First-principles data

Compound; Space group; Method; Result
intermetallic ZrMn4Pt15; P4/mmm, #123; r2SCAN; "D(E_F) with spin-orbit interaction 0.73 per eV per atom; E_coh with spin-orbit coupling 5.40 eV per atom"
Sc7Sb2Te2; Imm2, #44; r2SCAN; D(E_F) with spin-orbit interaction 0.69 per eV per atom
intermetallic V3WMo8; Immm, #71; r2SCAN; D(E_F) with spin-orbit interaction 0.53 per eV per atom
PdPt14Sb; Cmmm; r2SCAN; D(E_F) with spin-orbit interaction 1.01 per eV per atom
cobalt protactinium oxide CoPa4O10; I4/m, #87; r2SCAN+U; D(E_F) with spin-orbit interaction 0.65 per eV per atom
hafnium oxide Hf3O; R32, #155; r2SCAN; "D(E_F) with spin-orbit interaction 0.31 per eV per atom; E_coh with spin-orbit coupling 6.68 eV per atom"
intermetallic HfFe2Al10; Cmcm, #63; r2SCAN; "D(E_F) with spin-orbit interaction 0.23 per eV per atom; E_coh with spin-orbit coupling 4.18 eV per atom"
intermetallic PdPtIn2; P4/mmm, #123; r2SCAN; D(E_F) with spin-orbit interaction 0.32 per eV per atom
intermetallic Rh3IrPt4; I4/mmm, #139; r2SCAN; "D(E_F) with spin-orbit interaction 1.40 per eV per atom; E_coh with spin-orbit coupling 5.34 eV per atom"
intermetallic SrAl2Sn2; P-3m1, #164; r2SCAN; D(E_F) with spin-orbit interaction 0.14 per eV per atom
intermetallic IrPt3Sn4; P2/m, #10; r2SCAN; D(E_F) with spin-orbit interaction 0.41 per eV per atom
thallium europium bromide TlEu2Br6; P-31m, #162; r2SCAN+rVV10; D(E_F) with spin-orbit interaction 0.58 per eV per atom
intermetallic Y2Pt3ZnGa4; P-4m2, #115; r2SCAN; D(E_F) with spin-orbit interaction 0.51 per eV per atom
intermetallic Zr10Ir3Pt3; P-62m, #189; r2SCAN; "D(E_F) with spin-orbit interaction 0.90 per eV per atom; E_coh with spin-orbit coupling 6.52 eV per atom"
platinum gallium germanide Pt3Ga5Ge; C2/c, #15; r2SCAN; D(E_F) with spin-orbit interaction 0.41 per eV per atom
intermetallic Sc4Pd2PtAu; R-3m, #166; r2SCAN; D(E_F) with spin-orbit interaction 0.53 per eV per atom